Relaxed structures from a DFT study of As on Si's site next to interstitial N in SiC (P63mc)

They can include metastable forms and reference structures, such as a clean host or a free molecule. Learned potentials proposed many of the starting structures, and made any amorphous part.

A periodic cell (AsC200NSi199, charge +2), relaxed in r2SCAN:
401
Lattice="15.3894 0 0 -7.6947 13.3276 0 0 0 20.1543" pbc="T T T"
Si 3.078 -0.001 0
Si 6.156 0.001 0.001
Si 9.233 0.001 0.001
Si 12.311 -0.001 0
Si 4.617 2.667 0
Si 7.694 2.666 0.003
Si 10.771 2.667 0
Si 6.156 5.332 0
Si 9.233 5.332 0
Si 7.694 7.996 0
Si -6.156 10.66 0.001
Si 6.156 10.66 0.001
Si -7.695 13.326 -0.001
C 0 0.001 1.889
C 3.077 0.003 1.889
C 6.155 0.005 1.89
C 9.234 0.005 1.89
C 12.313 0.003 1.89
C -1.539 2.668 1.885
C 1.539 2.668 1.885
C 4.617 2.67 1.889
C 7.694 2.669 1.892
C 10.772 2.669 1.89
C -3.08 5.336 1.884
C 0 5.339 1.881
C 3.079 5.336 1.883
C 6.156 5.334 1.889
C 9.233 5.335 1.89
C -4.618 8 1.887
C -1.544 8.006 1.876
C 1.543 8.006 1.877
C 4.617 8 1.887
C 7.694 7.999 1.889
C -6.156 10.664 1.89
C -3.08 10.667 1.886
C 0 10.669 1.884
C 3.08 10.667 1.886
C 6.156 10.664 1.89
Si 0 1.778 2.507
Si 3.08 1.78 2.511
Si 6.155 1.782 2.518
Si 9.233 1.781 2.518
Si 12.31 1.78 2.511
Si -1.542 4.448 2.5
Si 1.542 4.448 2.501
Si 4.617 4.447 2.515
Si 7.694 4.447 2.518
Si 10.772 4.447 2.514
Si -3.078 7.114 2.51
Si 0 7.128 2.489
Si 3.078 7.113 2.511
Si 6.155 7.111 2.517
Si 9.233 7.112 2.517
Si -4.617 9.777 2.515
Si -1.54 9.783 2.509
Si 1.539 9.783 2.509
Si 4.616 9.776 2.516
Si 7.695 9.775 2.518
Si -6.155 12.44 2.516
Si -3.078 12.444 2.515
Si 0 12.445 2.515
Si 3.077 12.443 2.514
Si 6.156 12.44 2.516
C 0.001 1.778 4.408
C 3.08 1.782 4.41
C 6.154 1.785 4.417
C 9.235 1.785 4.417
C 12.311 1.782 4.412
C 4.615 4.448 4.415
C 7.695 4.448 4.416
C 10.774 4.449 4.414
C -1.538 4.452 4.399
C 1.538 4.452 4.398
C -3.076 7.117 4.41
C 0 7.149 4.375
C 3.076 7.115 4.411
C 6.155 7.112 4.414
C 9.234 7.113 4.414
C -4.616 9.779 4.413
C -1.54 9.792 4.404
C 1.54 9.791 4.404
C 4.616 9.778 4.414
C 7.695 9.776 4.416
C -6.155 12.442 4.415
C -3.079 12.448 4.412
C 3.078 12.448 4.412
C 6.156 12.442 4.415
C 0 12.451 4.413
Si 3.079 0.004 5.031
Si 6.155 0.009 5.034
Si 9.234 0.008 5.033
Si 12.31 0.002 5.027
Si -1.541 2.668 5.003
Si 1.545 2.668 5.006
Si 4.616 2.673 5.036
Si 7.694 2.673 5.035
Si 10.772 2.673 5.031
Si -3.079 5.34 5.022
Si 3.078 5.338 5.028
Si 6.155 5.337 5.035
Si 9.233 5.337 5.033
Si 0.001 5.382 4.952
Si -4.617 8.003 5.032
Si -1.541 8.021 5.016
Si 1.541 8.02 5.016
Si 4.617 8.001 5.032
Si 7.694 7.999 5.034
Si -6.155 10.663 5.033
Si -3.079 10.673 5.029
Si 0 10.676 5.028
Si 3.079 10.672 5.029
Si 6.156 10.662 5.033
Si -7.693 13.326 5.027
C 0 5.439 6.817
C 3.075 0.009 6.925
C 6.155 0.01 6.926
C 9.236 0.01 6.927
C 12.314 0.007 6.924
C -1.521 2.679 6.927
C 1.527 2.677 6.917
C 4.607 2.673 6.933
C 7.695 2.672 6.929
C 10.782 2.673 6.931
C -3.074 5.34 6.925
C 3.073 5.336 6.929
C 6.154 5.334 6.928
C 9.235 5.334 6.928
C -4.615 8.001 6.925
C -1.542 8.032 6.908
C 1.542 8.032 6.908
C 4.615 8 6.926
C 7.695 7.997 6.927
C -6.155 10.662 6.927
C -3.08 10.677 6.921
C 0 10.681 6.92
C 3.079 10.677 6.921
C 6.155 10.662 6.928
C -7.693 13.324 6.931
Si 0.012 3.673 7.31
Si 1.538 0.885 7.546
Si 13.855 0.88 7.523
Si 12.323 3.564 7.53
Si -1.551 6.269 7.517
Si 1.553 6.268 7.519
Si -3.084 8.905 7.547
Si 0.001 8.911 7.545
Si 3.084 8.903 7.547
Si 4.617 0.894 7.555
Si 7.694 0.895 7.555
Si 10.773 0.892 7.552
Si 3.066 3.559 7.559
Si 6.154 3.559 7.555
Si 9.234 3.559 7.553
Si 4.617 6.223 7.555
Si 7.694 6.221 7.556
Si 10.77 6.226 7.552
Si 6.156 8.881 7.555
Si 9.233 8.883 7.554
Si 4.617 11.549 7.55
Si 7.695 11.538 7.553
Si -4.617 11.553 7.552
Si -1.54 11.562 7.553
Si 1.54 11.562 7.553
N 0.028 4.133 9.012
C 13.825 0.757 9.448
C -1.571 6.308 9.428
C 1.573 6.306 9.428
C -3.091 8.905 9.446
C 0.001 8.911 9.447
C 3.09 8.903 9.445
C 1.563 0.795 9.453
C 4.618 0.885 9.457
C 7.695 0.891 9.454
C 10.775 0.884 9.457
C 3.057 3.537 9.47
C 6.155 3.553 9.455
C 9.236 3.554 9.454
C 12.31 3.562 9.455
C 4.609 6.209 9.452
C 7.695 6.212 9.453
C 10.778 6.211 9.451
C 6.155 8.869 9.452
C 9.234 8.87 9.452
C -4.612 11.528 9.451
C 4.611 11.521 9.45
C 7.693 11.515 9.454
C -1.541 11.558 9.452
C 1.541 11.558 9.452
C 0.054 3.092 9.776
Si 0.001 5.596 10.032
Si 6.161 0 10.081
Si 10.735 2.649 10.094
Si 4.635 2.659 10.086
Si 7.692 2.663 10.081
Si 3.068 5.336 10.079
Si 6.154 5.329 10.079
Si 9.232 5.331 10.081
Si -3.067 5.368 10.086
Si -4.616 7.996 10.076
Si 4.615 7.99 10.076
Si 7.694 7.986 10.078
Si -1.556 8.064 10.074
Si 1.557 8.059 10.074
Si 6.15 10.635 10.081
Si 9.241 10.638 10.08
Si -3.074 10.664 10.079
Si -0.001 10.68 10.077
Si 3.071 10.658 10.079
Si -4.576 13.273 10.087
Si 1.53 13.326 10.082
Si 4.562 13.254 10.094
Si 7.718 13.253 10.099
Si 1.723 2.471 10.207
As 13.702 2.486 10.214
C -0.001 5.298 11.898
C 1.565 2.621 12.048
C 4.621 2.657 11.974
C 7.695 2.663 11.968
C 10.77 2.656 11.977
C -3.074 5.325 11.963
C 3.074 5.324 11.962
C 6.154 5.326 11.966
C 9.235 5.326 11.967
C -1.539 7.998 11.961
C 1.539 7.997 11.961
C 4.614 7.989 11.964
C 7.694 7.988 11.966
C 10.774 7.989 11.963
C 6.153 10.649 11.968
C 9.236 10.649 11.967
C -3.075 10.655 11.968
C 0 10.662 11.967
C 3.074 10.653 11.968
C -4.607 13.31 11.976
C -1.537 13.324 11.97
C 1.537 13.324 11.971
C 4.606 13.309 11.979
C 7.695 13.306 11.977
C 13.817 2.615 12.102
Si 6.163 1.77 12.607
Si 9.221 1.769 12.609
Si 1.551 4.434 12.595
Si 4.62 4.438 12.603
Si 7.693 4.439 12.602
Si 10.766 4.439 12.606
Si -1.548 4.456 12.61
Si -3.078 7.112 12.601
Si 0 7.113 12.587
Si 3.078 7.106 12.598
Si 6.155 7.102 12.6
Si 9.233 7.103 12.6
Si -4.613 9.765 12.602
Si -1.536 9.775 12.604
Si 1.534 9.773 12.604
Si 4.612 9.763 12.602
Si 7.695 9.761 12.602
Si -6.144 12.416 12.612
Si -3.066 12.425 12.609
Si -0.002 12.435 12.605
Si 3.063 12.42 12.612
Si 6.148 12.415 12.614
Si 0.022 1.723 12.661
Si 3.122 1.743 12.65
Si 12.251 1.73 12.673
C -0.001 1.761 14.523
C 3.089 1.763 14.522
C 6.158 1.772 14.498
C 9.23 1.772 14.499
C 12.296 1.76 14.533
C -1.536 4.433 14.49
C 1.534 4.434 14.485
C 4.615 4.436 14.494
C 7.694 4.438 14.494
C 10.773 4.436 14.495
C -3.078 7.102 14.49
C -0.001 7.093 14.477
C 3.077 7.102 14.489
C 6.155 7.103 14.492
C 9.234 7.103 14.492
C -4.615 9.767 14.494
C -1.537 9.768 14.494
C 1.536 9.767 14.494
C 4.614 9.767 14.494
C 7.694 9.767 14.494
C -6.154 12.43 14.501
C -3.074 12.431 14.499
C -0.001 12.435 14.496
C 3.073 12.43 14.501
C 6.153 12.431 14.502
Si 1.545 2.659 15.132
Si 4.626 2.663 15.132
Si 7.693 2.663 15.125
Si 10.759 2.663 15.138
Si 13.845 2.656 15.135
Si 0.003 5.325 15.12
Si 3.079 5.327 15.117
Si 6.156 5.328 15.12
Si 9.231 5.328 15.121
Si 12.308 5.328 15.121
Si -1.539 7.991 15.114
Si 1.539 7.99 15.114
Si 4.617 7.99 15.118
Si 7.694 7.99 15.119
Si 10.771 7.991 15.119
Si 6.154 10.65 15.124
Si -3.076 10.654 15.122
Si -0.001 10.658 15.122
Si 3.075 10.652 15.123
Si 9.234 10.651 15.123
Si -4.612 13.312 15.135
Si -1.537 13.323 15.125
Si 1.535 13.322 15.126
Si 4.61 13.307 15.141
Si 7.694 13.307 15.138
C 1.54 2.662 17.01
C 4.619 2.664 17.013
C 7.694 2.664 17.01
C 10.768 2.664 17.016
C 13.849 2.662 17.012
C 0 5.327 17.002
C 3.076 5.327 17.002
C 6.155 5.328 17.006
C 9.233 5.328 17.006
C 12.312 5.327 17.003
C -1.538 7.992 16.999
C 1.537 7.992 16.999
C 4.616 7.992 17.003
C 7.694 7.992 17.005
C 10.773 7.992 17.004
C -3.078 10.658 17.006
C 0 10.66 17.006
C 3.077 10.658 17.007
C 6.155 10.656 17.008
C 9.234 10.657 17.008
C -4.616 13.321 17.015
C -1.539 13.326 17.009
C 1.538 13.325 17.01
C 4.615 13.32 17.018
C 7.694 13.32 17.015
Si 1.54 0.883 17.642
Si 4.618 0.886 17.642
Si 7.694 0.887 17.641
Si 10.77 0.885 17.644
Si 13.849 0.882 17.643
Si 0 3.552 17.639
Si 3.08 3.553 17.64
Si 6.157 3.553 17.642
Si 9.23 3.554 17.644
Si 12.308 3.553 17.641
Si -1.539 6.218 17.634
Si 1.539 6.217 17.633
Si 4.617 6.217 17.635
Si 7.694 6.217 17.638
Si 10.771 6.218 17.636
Si -3.078 8.882 17.634
Si 0 8.883 17.633
Si 3.078 8.881 17.634
Si 6.155 8.88 17.638
Si 9.233 8.88 17.638
Si -4.617 11.544 17.642
Si -1.539 11.548 17.638
Si 1.538 11.548 17.639
Si 4.616 11.542 17.643
Si 7.694 11.542 17.643
C 1.538 0.888 19.533
C 4.616 0.889 19.534
C 7.694 0.89 19.534
C 10.772 0.889 19.535
C 13.85 0.888 19.534
C 0 3.555 19.53
C 3.078 3.555 19.531
C 6.156 3.555 19.534
C 9.232 3.555 19.535
C 12.311 3.555 19.532
C -1.54 6.221 19.526
C 1.539 6.22 19.526
C 4.617 6.22 19.529
C 7.694 6.219 19.532
C 10.772 6.22 19.529
C -3.08 8.886 19.526
C 0 8.886 19.526
C 3.079 8.886 19.526
C 6.156 8.884 19.531
C 9.233 8.884 19.531
C -4.618 11.55 19.533
C 4.618 11.549 19.534
C 7.694 11.548 19.534
C -1.54 11.552 19.531
C 1.539 11.552 19.531
Si -3.079 5.334 20.149
Si 0 5.334 20.146
Si 3.079 5.333 20.149
Si -1.541 8 20.144
Si 1.541 8 20.144
Si 0 10.664 20.15
Si -1.54 2.666 20.15
Si 1.539 2.666 20.15
Si -4.617 7.997 20.151
Si 4.617 7.997 20.151
Si -3.079 10.663 20.152
Si 3.078 10.662 20.152

A periodic cell (AsC200NSi199, charge +1, net moment 1 μB), relaxed in r2SCAN:
401
Lattice="15.3894 0 0 -7.6947 13.3276 0 0 0 20.1543" pbc="T T T"
Si 0 -0.001 0.001
Si 3.077 0 0.001
Si 6.155 0.001 0.002
Si 9.233 0.001 0.001
Si 12.312 0 0.001
Si 4.617 2.667 0.001
Si 7.694 2.667 0.004
Si 10.772 2.667 0.001
Si 6.155 5.332 0
Si 9.233 5.333 0
Si 7.694 7.996 0
Si -6.156 10.661 0.002
Si 6.156 10.66 0.002
C 0 0.002 1.89
C 3.076 0.004 1.89
C 6.154 0.006 1.89
C 9.234 0.006 1.89
C 12.313 0.004 1.89
C -1.539 2.669 1.885
C 1.538 2.669 1.885
C 4.616 2.67 1.89
C 7.694 2.67 1.893
C 10.773 2.67 1.89
C -3.08 5.337 1.882
C 0 5.341 1.879
C 3.079 5.337 1.882
C 6.155 5.335 1.89
C 9.233 5.335 1.889
C -4.618 8.001 1.886
C -1.545 8.008 1.872
C 1.544 8.008 1.873
C 4.617 8.001 1.887
C 7.694 8 1.89
C -6.157 10.665 1.891
C -3.081 10.669 1.886
C 0 10.67 1.883
C 3.08 10.669 1.886
C 6.156 10.665 1.891
Si 0 1.78 2.512
Si 3.078 1.782 2.516
Si 6.154 1.783 2.521
Si 9.233 1.783 2.52
Si 12.311 1.782 2.514
Si -1.541 4.449 2.503
Si 1.541 4.449 2.504
Si 4.616 4.448 2.518
Si 7.694 4.448 2.519
Si 10.772 4.448 2.516
Si -3.078 7.115 2.51
Si 0 7.132 2.486
Si 3.077 7.114 2.511
Si 6.155 7.112 2.518
Si 9.233 7.113 2.518
Si -4.617 9.778 2.517
Si -1.541 9.785 2.509
Si 1.54 9.785 2.509
Si 4.616 9.778 2.517
Si 7.694 9.776 2.52
Si -6.156 12.442 2.519
Si -3.079 12.446 2.517
Si -0.001 12.447 2.517
Si 3.078 12.445 2.516
Si 6.156 12.442 2.519
C 0 1.781 4.41
C 3.077 1.785 4.413
C 6.153 1.787 4.418
C 9.234 1.787 4.417
C 12.312 1.785 4.412
C 7.694 4.45 4.416
C -1.538 4.455 4.397
C 1.537 4.455 4.397
C 4.614 4.45 4.415
C 10.774 4.45 4.414
C -3.076 7.119 4.409
C 3.075 7.117 4.41
C 6.154 7.113 4.415
C 9.234 7.114 4.415
C -0.001 7.158 4.363
C -4.617 9.781 4.414
C -1.542 9.796 4.403
C 1.54 9.795 4.402
C 4.616 9.78 4.414
C 7.694 9.778 4.417
C -6.156 12.444 4.418
C 6.156 12.444 4.418
C -3.08 12.451 4.413
C -0.001 12.454 4.412
C 3.079 12.451 4.412
Si 0.001 0.003 5.036
Si 3.076 0.008 5.037
Si 6.154 0.011 5.036
Si 9.234 0.01 5.035
Si 12.311 0.006 5.032
Si -1.539 2.673 5.015
Si 1.54 2.673 5.02
Si 4.613 2.675 5.041
Si 7.693 2.674 5.038
Si 10.773 2.674 5.035
Si -3.076 5.341 5.025
Si 3.075 5.339 5.031
Si 6.154 5.337 5.037
Si 9.233 5.338 5.035
Si 0 5.393 4.953
Si -4.616 8.004 5.033
Si -1.539 8.024 5.015
Si 1.539 8.023 5.016
Si 4.615 8.003 5.034
Si 7.694 8 5.036
Si -6.156 10.665 5.037
Si -3.08 10.676 5.031
Si -0.001 10.679 5.028
Si 3.078 10.675 5.03
Si 6.155 10.665 5.036
C -0.001 5.455 6.796
C 0.001 -0.001 6.937
C 3.072 0.011 6.928
C 6.153 0.012 6.927
C 9.235 0.012 6.927
C 12.315 0.009 6.926
C -1.521 2.682 6.927
C 1.52 2.683 6.922
C 4.604 2.675 6.936
C 7.694 2.673 6.93
C 10.782 2.674 6.933
C -3.073 5.341 6.925
C 3.071 5.338 6.928
C 6.153 5.335 6.928
C 9.235 5.335 6.928
C -4.615 8.002 6.925
C -1.544 8.038 6.905
C 1.543 8.037 6.905
C 4.614 8.001 6.926
C 7.694 7.997 6.927
C -6.155 10.663 6.929
C -3.081 10.68 6.921
C 0 10.684 6.919
C 3.079 10.679 6.92
C 6.155 10.662 6.929
Si 0.005 3.7 7.351
Si 13.857 0.887 7.537
Si 12.328 3.564 7.536
Si -1.544 6.271 7.517
Si 1.546 6.27 7.519
Si -3.082 8.908 7.548
Si 0 8.913 7.545
Si 3.082 8.905 7.548
Si 1.535 0.894 7.565
Si 4.613 0.895 7.559
Si 7.693 0.896 7.557
Si 10.774 0.893 7.555
Si 3.056 3.56 7.566
Si 6.149 3.558 7.558
Si 9.234 3.559 7.555
Si 4.613 6.223 7.556
Si 7.693 6.22 7.557
Si 10.773 6.225 7.552
Si 6.155 8.882 7.556
Si 9.233 8.883 7.555
Si 7.695 11.541 7.557
Si -4.618 11.556 7.556
Si -1.541 11.564 7.554
Si 1.54 11.563 7.553
Si 4.617 11.552 7.553
N 0 4.172 8.986
C -1.575 6.324 9.425
C 1.577 6.321 9.426
C -3.091 8.907 9.446
C 0.001 8.915 9.446
C 3.092 8.906 9.445
C 13.81 0.74 9.456
C 1.581 0.777 9.466
C 4.618 0.882 9.459
C 7.695 0.89 9.455
C 10.774 0.882 9.459
C 3.044 3.533 9.473
C 6.15 3.55 9.456
C 9.235 3.551 9.455
C 12.311 3.556 9.457
C 4.608 6.207 9.452
C 7.694 6.21 9.454
C 10.779 6.209 9.45
C 6.155 8.867 9.453
C 9.234 8.867 9.452
C -4.607 11.519 9.454
C 4.607 11.515 9.452
C 7.694 11.511 9.455
C -1.54 11.558 9.453
C 1.541 11.558 9.453
C 0.031 3.058 9.749
Si 0.003 5.566 9.997
Si 6.159 0.001 10.081
Si 10.744 2.65 10.092
Si 4.619 2.658 10.086
Si 7.689 2.663 10.08
Si 3.057 5.334 10.073
Si 6.151 5.327 10.078
Si 9.234 5.328 10.079
Si -3.058 5.366 10.078
Si -4.613 7.994 10.074
Si 4.612 7.988 10.074
Si 7.694 7.984 10.077
Si -1.556 8.061 10.071
Si 1.559 8.056 10.071
Si 6.15 10.634 10.08
Si 9.242 10.636 10.079
Si -3.074 10.661 10.078
Si -0.001 10.679 10.076
Si 3.071 10.656 10.078
Si 4.565 13.248 10.095
Si -4.58 13.267 10.089
Si 1.531 13.326 10.082
Si 7.72 13.255 10.096
Si 1.67 2.474 10.2
As 13.732 2.484 10.198
C 0.001 5.295 11.885
C 4.621 2.654 11.977
C 7.695 2.661 11.968
C 10.77 2.653 11.977
C -3.072 5.323 11.96
C 3.073 5.322 11.96
C 6.154 5.323 11.967
C 9.236 5.323 11.966
C -1.538 7.997 11.96
C 1.539 7.996 11.96
C 4.613 7.986 11.963
C 7.695 7.986 11.966
C 10.776 7.987 11.963
C 6.153 10.647 11.969
C 9.236 10.646 11.968
C -3.072 10.652 11.969
C 0 10.661 11.967
C 3.073 10.651 11.969
C -4.602 13.303 11.982
C -1.536 13.322 11.972
C 1.537 13.322 11.972
C 4.604 13.303 11.982
C 7.696 13.302 11.979
C 1.58 2.606 12.052
C 13.811 2.605 12.096
Si 6.161 1.77 12.605
Si 9.223 1.769 12.607
Si -1.541 4.445 12.595
Si 1.547 4.42 12.582
Si 4.617 4.434 12.599
Si 7.693 4.437 12.6
Si 10.77 4.436 12.602
Si -3.075 7.108 12.596
Si 0.002 7.1 12.577
Si 3.075 7.101 12.594
Si 6.154 7.1 12.598
Si 9.234 7.101 12.598
Si -4.611 9.763 12.6
Si -1.534 9.77 12.603
Si 1.534 9.768 12.603
Si 4.612 9.761 12.6
Si 7.695 9.76 12.601
Si -6.143 12.416 12.611
Si -3.066 12.422 12.61
Si -0.001 12.434 12.604
Si 3.064 12.418 12.612
Si 6.149 12.415 12.612
Si 0.025 1.727 12.653
Si 3.117 1.74 12.652
Si 12.257 1.729 12.669
C 0 1.758 14.522
C 3.094 1.758 14.528
C 6.159 1.77 14.499
C 9.23 1.771 14.499
C 12.294 1.757 14.534
C -1.535 4.43 14.484
C 1.535 4.431 14.481
C 4.615 4.434 14.493
C 7.695 4.437 14.494
C 10.774 4.434 14.494
C -3.077 7.099 14.488
C 0 7.09 14.474
C 3.077 7.099 14.487
C 6.155 7.101 14.492
C 9.234 7.101 14.492
C -4.614 9.765 14.494
C -1.536 9.765 14.494
C 1.536 9.765 14.494
C 4.614 9.765 14.494
C 7.695 9.765 14.494
C -6.153 12.428 14.503
C -3.072 12.428 14.502
C 0 12.433 14.497
C 3.072 12.427 14.502
C 6.153 12.429 14.503
Si 1.547 2.655 15.126
Si 4.626 2.659 15.132
Si 7.693 2.661 15.123
Si 10.761 2.66 15.136
Si 13.846 2.653 15.129
Si 0.003 5.32 15.114
Si 3.076 5.323 15.112
Si 6.155 5.325 15.118
Si 9.233 5.326 15.118
Si 12.312 5.325 15.115
Si -1.537 7.987 15.11
Si 1.538 7.987 15.11
Si 4.616 7.988 15.116
Si 7.694 7.988 15.117
Si 10.773 7.989 15.116
Si 6.154 10.649 15.122
Si 9.235 10.65 15.122
Si -3.075 10.652 15.121
Si 0 10.656 15.12
Si 3.075 10.65 15.122
Si -4.609 13.311 15.136
Si -1.537 13.321 15.124
Si 1.535 13.321 15.125
Si 4.61 13.307 15.139
Si 7.695 13.307 15.135
C 1.54 2.661 17.01
C 4.62 2.663 17.015
C 7.694 2.663 17.01
C 10.768 2.663 17.016
C 13.849 2.661 17.01
C 0 5.325 16.999
C 3.077 5.325 17
C 6.156 5.327 17.005
C 9.233 5.327 17.005
C 12.313 5.325 17.001
C -1.537 7.991 16.998
C 1.537 7.991 16.998
C 4.616 7.991 17.003
C 7.695 7.991 17.005
C 10.773 7.991 17.003
C -3.077 10.657 17.007
C 0 10.659 17.006
C 3.077 10.657 17.007
C 6.155 10.655 17.008
C 9.234 10.655 17.008
C -4.616 13.319 17.017
C -1.538 13.325 17.01
C 1.538 13.325 17.01
C 4.615 13.318 17.018
C 7.695 13.319 17.015
Si 1.54 0.882 17.641
Si 4.618 0.885 17.643
Si 7.694 0.887 17.641
Si 10.771 0.884 17.644
Si 13.85 0.882 17.642
Si 0.001 3.55 17.637
Si 3.08 3.551 17.639
Si 6.157 3.553 17.642
Si 9.231 3.553 17.643
Si 12.31 3.551 17.64
Si -1.538 6.216 17.631
Si 1.539 6.216 17.631
Si 4.616 6.215 17.633
Si 7.694 6.216 17.637
Si 10.772 6.216 17.634
Si -3.078 8.881 17.632
Si 0 8.882 17.631
Si 3.078 8.88 17.632
Si 6.155 8.879 17.637
Si 9.233 8.879 17.637
Si -4.617 11.543 17.642
Si -1.539 11.548 17.638
Si 1.539 11.547 17.638
Si 4.617 11.542 17.643
Si 7.695 11.542 17.642
C 1.538 0.888 19.533
C 4.616 0.889 19.535
C 7.694 0.89 19.535
C 10.773 0.889 19.536
C 13.851 0.888 19.534
C 0 3.555 19.529
C 3.078 3.555 19.531
C 6.156 3.555 19.535
C 9.232 3.555 19.536
C 12.311 3.555 19.532
C -1.54 6.221 19.524
C 1.539 6.221 19.524
C 4.617 6.22 19.528
C 7.694 6.219 19.531
C 10.772 6.22 19.528
C -3.08 8.886 19.525
C 0 8.887 19.524
C 3.08 8.886 19.525
C 6.156 8.884 19.531
C 9.233 8.884 19.531
C -4.619 11.55 19.534
C 4.618 11.549 19.534
C 7.694 11.548 19.535
C -1.54 11.552 19.531
C 1.54 11.552 19.531
Si -3.079 5.334 20.149
Si 0 5.334 20.146
Si 3.078 5.333 20.149
Si -1.542 8.001 20.143
Si 1.541 8 20.143
Si 0 10.664 20.15
Si -1.539 2.666 20.151
Si 1.539 2.666 20.151
Si -4.617 7.997 20.151
Si 4.617 7.997 20.151
Si -3.079 10.663 20.152
Si 3.078 10.663 20.152
